First-principles data

PBE gives hafnium germanate in P-4m2 (remark: doubtful) a hole eff. mass (directional harmonic avg.) of 1.572 m_0.
GFN1-xTB (tight binding) gives AlGa4InN6 in Cm a bulk modulus of 94 GPa.
PBEsol predicts that Hf2N4TiZr in P2/m (-1.5% equibiaxial strain in (001), other strain components zero) has a density of states within about 0.2 eV of the Fermi energy of 0.365 states/eV per atom, a strain energy per atom of 10.43 meV/atom and a ⟨σ∥⟩ (tension positive) of -10.22 GPa.
SevenNet-l3i5 (machine-learned potential) gives SnSi5C6 in Cm a bulk modulus of 200 GPa.
PBEsol gives HfLaNO2 in Pmma a softest optical mode frequency at q = 0 (negative if unstable) of -230.1 cm⁻¹.
PBEsol predicts that Co5Ir in C2/m (under uniaxial strain of +1.5% in the [100] direction) has a density of states within about 0.2 eV of the Fermi energy of 1.361 states/eV per atom, an electron spin polarization in an energy window around EF of -39.69 %, a largest atomic spin magnetic moment of 1.763 Bohr magnetons, a strain energy per atom of 2.632 meV/atom and a uniaxial stress (tension positive) of 5.310 GPa.
CHGNet 0.3.0 (machine-learned potential) predicts that ordered In0.2Ga0.8P in R3m (under 1.5 GPa) has an atomic volume of 21.3 A^3/atom.
GFN1-xTB (tight binding) predicts that AlAs2Ga3P2 in Amm2 (under uniaxial strain of -1.2% in the [010] direction) has a strain energy per atom of 0.916 meV/atom and a uniaxial stress (tension positive) of -1.125 GPa.
PBE+D3(BJ) predicts that rubidium hexafluoroarsenate in R-3 (under 12 GPa) has an atomic volume of 12.4 A^3/atom.
rev-vdW-DF2 predicts that ordered Mo0.5W0.5Te2 in P-6m2 has a volumetric mass density of 8.609 g/cm3, an average distance from each atom to its closest neighbor of 2.734 Å, an a-axis length of 3.535 Å, a c of 14.09 Å and an avg. NN distance at the W site (6 neighbors) of 2.737 Å.
PBE predicts that a 2D sheet of titanium ditelluride has an E_f of -0.69 eV per atom.
PBEsol gives double perovskite La2NaO6Ta a volumetric mass density of 6.996 g/cm3, an average distance from each atom to its closest neighbor of 2.096 Å, an a-axis length of 5.658 Å, a b-axis lattice constant of 5.961 Å, a c of 9.822 Å and an angle β between the conventional lattice vectors a and c of 124.1 deg.
SevenNet-0 (machine-learned potential) gives 10H-SiC in P3m1 (-2% uniaxial strain along [0001]) a strain energy per atom of 5.147 meV/atom and a uniaxial stress (tension positive) of -7.889 GPa.
PBE+D3(BJ) predicts that BrClN2Ti2 in Pmm2 (+1.5% biaxial strain parallel to (001)) has a theoretical bandgap energy of 0.53 eV.
PET-OMAD-S (machine-learned potential) gives Mo2Si4TiZr in Pmm2 an atomic volume of 15.5 A^3/atom.
PBEsol gives PdPtV6 in P4/mmm a density of states within about 0.2 eV of the Fermi energy of 1.297 states/eV per atom.